DFT results

We ran PBEsol ΔSCF on r2SCAN+rVV10 geometries on a surface N atom (bonded to 3 Si; 2.1 Å below the adsorbate-free surface's top heavy atom) beside intact adsorbed acetic acid on bare β-Si3N4 (10-10) surface (coverage 0.76 per nm²) (remark: its lab check passed, but had no case like this; at best metastable, as a reacted form is lower; a bond of the surface opens) and found that its core-level N 1s binding energy (from the vacuum level of the adsorbate-free surface, calibrated to one measured line) is 403.17 eV and its core-level N 1s binding-energy shift (relative to the substrate's own line) is -0.49 eV.